[the free ion's multiplets] B4NpOs [Cmmm]: effective magnetic moment of the free f ion at 300 K = 2.9 μ_B
[the free ion's multiplets] InSe14Sm6Tl7 [R-3]: effective magnetic moment of the free f ion at 300 K = 1.6 μ_B
[the free ion's multiplets] ErLiO2 [I41/amd]: effective magnetic moment of the free f ion at 300 K = 9.6 μ_B
[the free ion's multiplets] PuS (plutonium monosulfide) [R-3m]: effective magnetic moment of the free f ion at 300 K = 1.4 μ_B
[the free ion's multiplets] Bi2Np [P21/m]: effective magnetic moment of the free f ion at 300 K = 2.9 μ_B